ordered Hf0.5Zr0.5O2 in Pc, no. 7, substitutional Sr impurity at the Hf site (Sr_{Hf}), polar orthorhombic phase, Hf and Zr in alternate (001) planes, charge -1, spin 1/2, about C1 symmetry, nucleus: O with 1 Hf at 2.08 Å, 1 O at 2.08 Å, 1 Zr at 2.10 Å and 1 Sr at 2.34 Å, with the most spin by r2SCAN on HSE06 geometries (remark: this charge is never the stable one; in a test radical the isotropic part was over 25% off the all-electron value) => isotropic ¹⁷O hyperfine constant A_iso -84.6 MHz, ¹⁷O anisotropic HFCC A_aniso (A∥ = A_iso + 2A_aniso) -91.0 MHz
atomic Ni adsorbed on Ni-terminated δ-Ni2Si(100) (axes b < a < c) precovered with 5.7 CO per nm², 1.05 nm² surface supercell by RPBE//rev-vdW-DF2 (remark: the same calculation in rev-vdW-DF2 missed its lab check on clean surfaces) => formation energy relative to the Ni bulk phase 0.02 eV, adsorption energy penalty vs. the clean surface (positive = weaker binding) 0.09 eV
SiIOH(ads) → OH(ads) + SiI(ads) on Mo/Si-terminated t-MoSi2(110) by r2SCAN+rVV10//rev-vdW-DF2 (remark: the same calculation in rev-vdW-DF2 missed its lab check) => intrinsic activation energy of the surface step, from the adsorbed reactant 1.14 eV
indium gallium oxide (amorphous, 2 In per 1 Ga), In atom (neighbours O at 2.14, 2.17, 2.19, 2.23, 2.30 and 2.34 Å; nearest metal In at 3.10 Å; 2.68 Å from the defect) at interstitial H (charge +1; as a hydroxyl; nearest metals In at 2.4 Å, In at 2.4 Å, In at 2.7 Å, Ga at 2.7 Å and Ga at 2.9 Å) by r2SCAN ΔSCF (remark: not checked against measurements; a learned potential made the glass; without the cell's charged background, about 0.2 eV higher per unit of positive charge) => In 3d chemical shift in binding energy, referenced to the average of all In sites in the defect-free film 0.26 eV
amorphous 2:1:3 indium-gallium-zinc oxide, O atom (neighbours Zn at 1.91 Å (which has 4 O), Zn at 1.91 Å (4 O), Zn at 1.96 Å (4 O), Zn at 2.30 Å (5 O); 2.58 Å from the defect) at an O vacancy (charge +2; the missing O was bonded to 1 In and 2 Zn; nearest metals Zn at 2.2 Å, Zn at 2.3 Å, In at 2.4 Å, Zn at 3.1 Å and In at 3.1 Å), 1 eV broadening, energies calibrated against the measured ZnO peak by r2SCAN with half a core hole (remark: not checked against measurements; a learned potential made the glass) => O K-edge absorption cross section at the 1st of 3 peaks 0.89 Mb, peak absorption cross section at the oxygen K edge (2nd peak out of 3) 0.74 Mb, oxygen K-edge X-ray absorption cross section at peak 3 of 3 0.79 Mb
amorphous InGaZnO4 surface with OH at an areal density of 6.9 nm⁻², O atom (in C4H13N2OZr; bonded to H and Zr; accepting an H bond from O) of the adsorbed product of the step O-Zr(NMe2)3* + H2O → O-Zr(NMe2)2(OH)* + HNMe2 (earlier: Zr(NMe2)4 binds at O-H and loses NMe2 as HNMe2), adsorption density 0.86 nm⁻² by HSE06 ΔSCF on r2SCAN+rVV10 geometries (remark: its lab check passed, but had no case like this; one small patch, and a learned potential made the glass; the surface is metastable, as it has a lower form; the product may have lower forms) => O 1s binding energy (referenced to the vacuum level of the adsorbate-free surface, calibrated to one measured line) 536.03 eV, O 1s chemical shift referenced to the substrate's own O 1s line 1.50 eV
Ba4Ti3O10 member of the Ruddlesden-Popper homologous series, stress-free, space group Fmm2, the ideal Ruddlesden-Popper cell's axes a ≤ b by DFT-PBEsol (remark: not checked against measurements) => mean metal–anion–metal bridging angle between octahedra 174.5 °, maximum lattice angle deviation from 90° 0.1 °
hydroxylated α-Al2O3(0001) surface (15.3 bridging OH nm⁻²), reaction O-H* + Cu(dmap)2 → O-Cu(dmap)* + Hdmap (first ligand exchange; dmap = 1-dimethylamino-2-propoxo), surface cell area 1.37 nm² by r2SCAN+rVV10 (remark: this method missed its lab check on barriers; a higher saddle may lie on the way) => E_a from the adsorbed state 1.11 eV, ΔE_TS with reactants at infinite separation as reference -0.58 eV, reverse activation energy from the adsorbed products 0.09 eV, overall reaction barrier, maximum energy rise from any state to a subsequent state, including product desorption 1.86 eV
single Hf adatom at a close-packed step on the Rh(100) surface by transition-state theory on PBEsol (remark: the same calculation in r2SCAN+rVV10 missed its lab check on barriers) => rate constant k(25 °C) per path for hops along the step's lower edge 46 s⁻¹, rate constant k(100 °C) per path for hops along the step's lower edge 6700 s⁻¹, rate constant k(250 °C) per path for hops along the step's lower edge 1.9e+06 s⁻¹, rate constant k(400 °C) per path for hops along the step's lower edge 4.5e+07 s⁻¹
Ca-doped polar orthorhombic Hf0.75Zr0.25O2 (Pca2₁) with Ca on 6.25% of cation sites and charge-compensating vacancies on 3.12% of O sites, no applied stress, random alloy modelled by one Hf23Zr7Ca2O62 SQS, single-domain, axis convention: 1 the longest axis, 3 parallel to P on the fluorite-referenced branch by r2SCAN+rVV10 (remark: not checked against measurements) => d33 -2.0 pm/V, d31 -0.9 pm/V, d32 -2.9 pm/V, d15 -1.9 pm/V, d24 6.5 pm/V, substrate-clamped piezoelectric response d33,f along c -3.22 pm/V
H interstitial near the o-HfO2(100)/a-Al2O3 interface, z = 0.2 Å into a-Al2O3 (z = 0 at interface 1), nearest bonded atoms 1 O at q = +1 and 2 Al at q = -1 by HISS (remark: one site in one model; shallow levels aren't counted; its depth differs with its charge) => most stable charge state for E_F at the valence band maximum of orthorhombic HfO2 1 e, favored charge state at E_F = E_C of orthorhombic HfO2 -1 e
bare C54-TiSi2(001), surface Ti atom (bonded to 8 Si, and to Cl of the adsorbate; 0.1 Å above the adsorbate-free surface's top heavy atom; one of 2 alike) beside reacted SnCl4 (split into Cl2Sn (on Si and Ti) and 2 × Cl (on Ti)), coverage 0.64 per nm² by PBEsol ΔSCF on r2SCAN+rVV10 geometries (remark: its lab check passed, but had no case like this; the thin slab distorts; the surface is metastable, as it has a lower form; its calibration, in a metal, may not carry over; other products may be lower) => BE(Ti 2p3/2) relative to the Fermi edge with single-line experimental calibration 454.20 eV
sinoite (disilicon dinitride oxide), substitutional Mn impurity at the Si site (Mn_{Si}), μ_tot(q = +1) = 2 μB, μ_tot(q = 0) = 3 μB by DD-r2SCAN => (0/+1) thermodynamic transition level above the valence band edge 1.32 eV, (0/+1) thermodynamic transition level below the conduction band edge 6.72 eV
oxygen vacancy (V_O) in the vicinity of the β-Ga2O3(-201)/amorphous SiO2 interface, 3.0 Å into the β-Ga2O3 layer from interface 2, site with 4 gallium neighbours by DFT (r2SCAN) (remark: one site in one model; includes a wider rearrangement of the stack; not converged with the cell's size; the same calculation in HSE06 missed its lab check) => (+2/0) defect level above E_V of β-Ga2O3 2.47 eV
the intermediate in the aqueous cleavage of the Si-O bond of Si(CH3)2(OH)-OSi(OH)3 (a cluster model of a low-k organosilicate) by HO2⁻ (keeping its O-O bond), 3 further explicit waters, etchant at 1 mol/L, associative path; at this point: adduct by B3LYP-D4/C-PCM => interatomic distance r(Si-O) for the bond to the departing group 1.689 Å
Si(111) covered with hydrogen except at the reacting site, band of the Si-Si stretch of SiH3 bonded to Si (mixed with the Si-Si stretch of SiH2 bonded to two Si; motion of the slab's own bonds; one mode per cell) at the reacting site after the step Si2H6(g) → Si2H5* + H* (at two neighbouring top atoms (bare Si and bare Si)), 1.2 nm² supercell by rev-vdW-DF2 (remark: the product may have lower forms) => mean bond distance of the stretching bonds 2.349 Å